Computed values

With PBEsol + Boltzmann transport, we obtain for YAu2Si2 (space group I4/mmm) (remark: the same calculation in r2SCAN missed its lab check) a ρ_ph along the a axis at 673 K of 39.8 μΩ cm, a ρ_ph along the c axis at 673 K of 36.7 μΩ cm and an orientationally averaged phonon-limited resistivity at 673 K of 38.7 μΩ cm.
With PBEsol + Boltzmann transport, we obtain for orthorhombic Mg2Cu (space group Fddd, orthorhombic) (lattice parameters ordered a < b < c) (remark: the same calculation in r2SCAN missed its lab check) a ρ_ph along the a axis at 673 K of 12.0 μΩ cm, a phonon-limited electrical resistivity along b at 673 K of 14.6 μΩ cm, a ρ_ph along the c axis at 673 K of 16.3 μΩ cm and an orientationally averaged phonon-limited resistivity at 673 K of 14.1 μΩ cm.
Calculations on hexagonal LiIr (space group P-6m2, hexagonal) with PBEsol + Boltzmann transport (remark: the same calculation in r2SCAN missed its lab check) yield a ρ_ph along the a axis at 673 K of 14.1 μΩ cm, a ρ_ph along the c axis at 673 K of 3430 μΩ cm and an orientationally averaged phonon-limited resistivity at 673 K of 21.1 μΩ cm.
With RPBE + Boltzmann transport, we obtain for tetragonal Al4Ca (space group I4/mmm, tetragonal) (remark: the same calculation in r2SCAN missed its lab check) a ρ_ph along the a axis at 673 K of 45.4 μΩ cm, a ρ_ph along the c axis at 673 K of 121 μΩ cm and an orientationally averaged phonon-limited resistivity at 673 K of 57.3 μΩ cm.
With r2SCAN + Boltzmann transport, we obtain for tetragonal NiZn (remark: this method missed its lab check) a ρ_ph along the a axis at 673 K of 11.6 μΩ cm, a ρ_ph along the c axis at 673 K of 5.90 μΩ cm and an orientationally averaged phonon-limited resistivity at 673 K of 8.79 μΩ cm.
Calculations on YRu2Si2 (space group I4/mmm) with r2SCAN + Boltzmann transport (remark: this method missed its lab check) yield a ρ_ph along the a axis at 673 K of 46.0 μΩ cm, a ρ_ph along the c axis at 673 K of 27.9 μΩ cm and an orientationally averaged phonon-limited resistivity at 673 K of 37.9 μΩ cm.
With RPBE + Boltzmann transport, we obtain for tetragonal Sc3MgRu2 (space group P4/mmm, tetragonal) (remark: the same calculation in r2SCAN missed its lab check) a ρ_ph along the a axis at 673 K of 34.9 μΩ cm, a ρ_ph along the c axis at 673 K of 23.9 μΩ cm and an orientationally averaged phonon-limited resistivity at 673 K of 30.3 μΩ cm.
Calculations on D022 tantalum trialuminide (D0_22 structure) with RPBE + Boltzmann transport (remark: the same calculation in r2SCAN missed its lab check) yield a ρ_ph along the a axis at 673 K of 58.3 μΩ cm, a ρ_ph along the c axis at 673 K of 49.5 μΩ cm and an orientationally averaged phonon-limited resistivity at 673 K of 55.0 μΩ cm.
With r2SCAN + Boltzmann transport, we obtain for Ta2AlC MAX phase (space group P63/mmc, hexagonal) (remark: this method missed its lab check) a ρ_ph along the a axis at 673 K of 25.2 μΩ cm, a ρ_ph along the c axis at 673 K of 135 μΩ cm and an orientationally averaged phonon-limited resistivity at 673 K of 34.6 μΩ cm.
Calculations on ε-Cu3Sn (space group Pmmn, orthorhombic) (a < b setting) with RPBE + Boltzmann transport (remark: the same calculation in r2SCAN missed its lab check) yield a ρ_ph along the a axis at 673 K of 15.2 μΩ cm, a phonon-limited electrical resistivity along b at 673 K of 17.5 μΩ cm, a ρ_ph along the c axis at 673 K of 19.0 μΩ cm and an orientationally averaged phonon-limited resistivity at 673 K of 17.1 μΩ cm.
Calculations on tetragonal ZrCo2Si2 (space group I4/mmm, tetragonal) with r2SCAN + spin-orbit coupling + Boltzmann transport (remark: the same calculation in r2SCAN missed its lab check) yield a ρ_ph along the a axis at 673 K of 44.7 μΩ cm, a ρ_ph along the c axis at 673 K of 18.9 μΩ cm and an orientationally averaged phonon-limited resistivity at 673 K of 30.7 μΩ cm.
With RPBE + Boltzmann transport, we obtain for NiAs-type nickel bismuthide (remark: the same calculation in r2SCAN missed its lab check) a ρ_ph along the a axis at 673 K of 23.4 μΩ cm, a ρ_ph along the c axis at 673 K of 34.4 μΩ cm and an orientationally averaged phonon-limited resistivity at 673 K of 26.2 μΩ cm.